| formula | symmetry | theory | remark | result |
|---|---|---|---|---|
| CaSrNCl | R3̄m, rhombohedral | MGGAC | doubtful | hole conductivity effective mass (directional harmonic mean) 2.870 m_0 |
| Heusler InAu₂Y | - | PET-OMat-S (machine-learned potential) | - | formation enthalpy -0.73 eV/atom |
| InAl₅P₄Bi₂ | P3m1, trigonal | PET-MAD-S 1.6 (machine-learned potential) | - | formation enthalpy -0.34 eV/atom |
| BaAs₂O₄ | R3̄m, rhombohedral | rVV10 | - | volume 17.4 Å^3/atom |
| RuNbTa | Fmm2, orthorhombic | RPA@r²SCAN | - | E_mix (ref. Ta₂Ru and Nb₂Ru, both I4/mmm) -1.808 meV per atom |
| ordered Cd₀.₄Zn₀.₆S | R3m, rhombohedral | GGA-PBEsol | without LO-TO splitting | highest phonon wavenumber at q = 0 (without LO–TO splitting) 338 cm-1 |
| TiSn2Se6 | C2/m | rVV10 | - | minimum optical phonon frequency ω_min at the Γ point (imaginary modes negative) -92.65 cm-1 |
| Fe7Ni | R-3m | SevenNet-l3i5 (machine-learned potential) | - | volume 11.8 Å^3/atom |